First-principles data

Q: What does G0W0 with the Bethe-Salpeter equation (from r²SCAN) give for K2NiF4-type Ca2GeO4 (I4/mmm) (remark: estimated for the indirect exciton, with the direct one at 5.99 eV)?
A: The calculated optical bandgap at the G0W0/BSE level is 5.46 eV.

Task: estimate the G0W0 with the Bethe-Salpeter equation (from r²SCAN) result for tetragonal ordered Ge0.5Si0.5S2 (I-4) (remark: estimated for the indirect exciton, with the direct one at 3.86 eV).
Answer: calculated optical bandgap at the G0W0/BSE level 3.64 eV

Q: What does G0W0 with the Wannier-Mott model (from r²SCAN) give for tetragonal Ga1 In1 Mg1 Se4 (I-4) (remark: with the binding by the Wannier-Mott model)?
A: The calculated optical bandgap at the G0W0/BSE level is 2.93 eV and the energy of the lowest-lying direct excitonic state at the G₀W₀+BSE level is 2.93 eV.

Q: What does G0W0 with the Bethe-Salpeter equation (from r²SCAN) give for tetragonal Ca1 F12 Si2 Sr1 (P-42m)?
A: The calculated optical bandgap at the G0W0/BSE level is 11.24 eV, the energy of the lowest-lying direct excitonic state at the G₀W₀+BSE level is 11.24 eV and the calculated binding energy of the exciton associated with the optical gap is 1.33 eV.

Q: What does G0W0 with the Bethe-Salpeter equation (from r²SCAN) give for orthorhombic Be1 Nb1 O4 Rb1 (Pna21)?
A: The calculated optical bandgap at the G0W0/BSE level is 5.77 eV, the energy of the lowest-lying direct excitonic state at the G₀W₀+BSE level is 5.80 eV and the calculated binding energy of the exciton associated with the optical gap is 1.29 eV.

Q: What does G0W0 with the Bethe-Salpeter equation (from r²SCAN) give for ilmenite-type NaNbO3 (R-3)?
A: The calculated optical bandgap at the G0W0/BSE level is 4.97 eV, the energy of the lowest-lying direct excitonic state at the G₀W₀+BSE level is 4.97 eV and the calculated binding energy of the exciton associated with the optical gap is 1.37 eV.
When NaNbO3 (Pbcm) is measured, the band gap is 3.4 eV (approximate typical value).

Task: estimate the G0W0 with the Bethe-Salpeter equation (from r²SCAN) result for triclinic Ge1 H3 N2 Na1 O3 Rb4 (P-1).
Answer: calculated optical bandgap at the G0W0/BSE level 3.50 eV, energy of the lowest-lying direct excitonic state at the G₀W₀+BSE level 3.53 eV and calculated binding energy of the exciton associated with the optical gap 0.72 eV

Task: estimate the G0W0 with the Bethe-Salpeter equation (from r²SCAN) result for tetragonal Ba2 O6 Sc2 Sr1 (I4/mmm).
Answer: calculated optical bandgap at the G0W0/BSE level 3.95 eV, energy of the lowest-lying direct excitonic state at the G₀W₀+BSE level 3.95 eV and calculated binding energy of the exciton associated with the optical gap 0.61 eV

Task: estimate the G0W0 with the Bethe-Salpeter equation (from r²SCAN) result for monoclinic B4 F16 K1 Rb3 (P21/m).
Answer: calculated optical bandgap at the G0W0/BSE level 11.67 eV and calculated binding energy of the exciton associated with the optical gap 1.80 eV

Task: estimate the G0W0 with the Bethe-Salpeter equation (from r²SCAN) result for H2Si2O3 (P321) (remark: estimated for the indirect exciton, with the direct one at 8.85 eV).
Answer: calculated optical bandgap at the G0W0/BSE level 8.51 eV

Task: estimate the G0W0 with the Bethe-Salpeter equation (from r²SCAN) result for Ba10(PO4)6S (P-3).
Answer: calculated optical bandgap at the G0W0/BSE level 3.99 eV, energy of the lowest-lying direct excitonic state at the G₀W₀+BSE level 3.99 eV and calculated binding energy of the exciton associated with the optical gap 1.24 eV